First-principles data

the aqueous cleavage of the Si-Si bond of Si(OH)-Si at a corner of a ten-atom cage cut from silicon and capped with H, as on a (111) face (a cluster model of silicon) by HF with H3O⁺, 3 further explicit waters, etchant at 1 mol/L, its parts already together, an alternative to the lowest path found, associative path / LC-ωPBE-D3(BJ)/SMD//B3LYP-D4 (remark: this method missed its lab check) / Gibbs energy barrier at 25 °C (largest rise from the reactants or any minimum reached first): 133.1 kJ/mol